Calculated properties

## AuAgCl6 (No. 148)
HSE06 results
remark: without LO-TO splitting
top zone-centre optical mode: 328 1/cm

## Y2RuSi (P4/mmm)
MACE-MPA-0 (machine-learned potential) results
remark: without LO-TO splitting
top zone-centre optical mode: 205 1/cm

## Cu2ZrP2 (P-3m1), +1.5% uniaxial strain along [0001]
HSE06 results
remark: without LO-TO splitting
top zone-centre optical mode: 337 1/cm

## Zn2Al (No. 65)
HSE06 results
remark: without LO-TO splitting
top zone-centre optical mode: 247 1/cm

## Pt4S7Te (No. 160), using the Mo4S7Te cell parameters
r²SCAN results
remark: without LO-TO splitting
top zone-centre optical mode: 367 1/cm

## TlNbOBr4 (C2), at 1 GPa
r2SCAN+rVV10 results
remark: without LO-TO splitting
top zone-centre optical mode: 679 1/cm

## WHf3Se8 (P-6m2)
r2SCAN+rVV10 results
remark: without LO-TO splitting
top zone-centre optical mode: 269 1/cm

## MnP-type PdSi, (100) plane strained biaxially by -3.6%
r²SCAN results
remark: without LO-TO splitting
top zone-centre optical mode: 394 1/cm

## Cu2Al3 (P-3m1)
optPBE-vdW results
remark: without LO-TO splitting
top zone-centre optical mode: 329 1/cm

## K2BaTa2O7 (No. 139), at p = 4 GPa
r²SCAN results
remark: without LO-TO splitting
top zone-centre optical mode: 837 1/cm

## Cu2TeS (No. 36)
r²SCAN results
remark: without LO-TO splitting
top zone-centre optical mode: 295 1/cm

## Mg2Pb2SSe3 (P3m1), on the lattice of Mg2Hg2SSe3
r²SCAN results
remark: without LO-TO splitting
top zone-centre optical mode: 411 1/cm